Computed values

a free-standing (010) film of 6 cation layers cut from antipolar orthorhombic (Pbca) ZrO2, indexed on a 10.1 × 5.3 × 5.1 Å cell, with 2 H2O taken up on each face per 51 Å² cell; r²SCAN on r²SCAN+rVV10 geometries (remark: not checked against measurements); formation energy relative to monoclinic P21/c bulk and gas-phase H₂O at 0 K 147.3 meV per cation; total energy of the corresponding bulk phase relative to the bulk m-phase (P21/c) 39.8 meV per cation